Calculated properties

We ran r2SCAN meta-GGA on cation-ordered rock salt Li3NbO4 and found that its bulk modulus B0 is 104 GPa.
When YPd4Cu6Au2 (101) (Immm, no. 71) is calculated with r2SCAN meta-GGA, the E_surf is 1.49 J/m2.
We ran r2SCAN meta-GGA on AgO2 (Pa-3, no. 205) and found that its volumetric mass density is 7.19 g/cm3, its decomposition energy (negative if stable) is 415 meV per atom, its energy of cohesion is 2.55 eV per atom and its D(EF) is 0.62 per eV per atom.
When BaSrSi2N4 (010) (Cmc2_1, no. 36) is calculated with band alignment in G0W0 (on r²SCAN's bands), the IP (G0W0, most stable surface) is 2.95 eV and the electron affinity from one-shot GW is -1.60 eV.
We ran r²SCAN+rVV10 on Mg2ZnTeSe2 (Imm2, no. 44) and found that its V/N is 26.9 Å³ per atom.
When SrLaAlSiO6 (F-43m) is calculated with TASK, the calculated band gap is 5.70 eV.
When KYZrO4 (P-42_1m, no. 113) is calculated with GGA-PBEsol, the bulk modulus B0 is 91 GPa.
When Cs3BC7 (R-3m, no. 166) is calculated with r²SCAN+rVV10, the V/N is 31.1 Å³ per atom.
When Cs24Sn7As2Te23 (P1, no. 1) is calculated with HSEsol, the calculated band gap is 1.33 eV.
When W2MoSe6 (P63/mcm) is calculated with HSE06 hybrid DFT, the calculated minimum direct energy gap is 1.58 eV and the bandgap calculated with spin–orbit coupling (SOC) is 1.52 eV.
We ran HSE06 hybrid DFT on Ca9Sc2O12 (C2/m, no. 12) and found that its magnetization M is 0.00 μB/atom.
We ran r2SCAN meta-GGA on Ta7PtB8 (Pmmn, no. 59) and found that its bulk modulus B0 is 301 GPa.
We ran r²SCAN+rVV10 for the defects, against the other code's G0W0 band edges on Ba2SrTeO6 (C2/m, no. 12) and found that its Fermi-level limit for hole doping measured upward from the one-shot GW valence band top is 1.47 eV and its n-type Fermi-level limit below the G₀W₀ conduction band edge is 1.70 eV.
When Zr4CuP5 (P2/m, no. 10) is calculated with r2SCAN meta-GGA, the magnetization M is 0.00 μB/atom.
We ran r2SCAN meta-GGA on BeGaB3O7 (001) (Pnna, no. 52) and found that its ionization potential is 6.77 eV.
We ran r²SCAN+rVV10 on Sr3AlN3 (P2_1/c, no. 14) and found that its shear modulus is 42 GPa and its Young's modulus of elasticity is 108 GPa.